| Formula | Symmetry | System | Theory | Calculated minimum direct band gap [eV] |
|---|---|---|---|---|
| cadmium diarsenide (CdAs2) | I4_122 | (110) biaxial strain, ε = -4.5% | DFT (LDA) | 0.789 |